First-principles data

compound & case & functional & Si–C(leaving group) Wiberg bond index & partial charge on the central Si from IAO population analysis [e] & IAO-derived partial atomic charge on the C being displaced [e] \\
\hline
second transition state in the aqueous cleavage of the Si-C bond of Si(OH)3-CH2SiH3 (a cluster model of SiC or SiCO) by HF2⁻ & 1 further explicit water, etchant at 1 mol/L, associative path; at this point: Si-C breaks and H transfer & ωB97M-V/SMD//B3LYP-D4 & 0.21 & 1.93 & -1.21 \\
the second intermediate in the aqueous cleavage of the Si-C bond of Si(OSiH3)(OH)2-CH3 (a cluster model of a low-k organosilicate) by water & 3 further explicit waters, in pure water, associative path; at this point: adduct & ωB97M-V/SMD//B3LYP-D4 & 0.78 & 1.79 & -0.93 \\